Computed values

tetragonal Al$_2$IrTi (100) in I$\bar{4}$m2, no. 119, 5.8 Å slab; DFT (PBEsol); surface energy 2.04 J/m2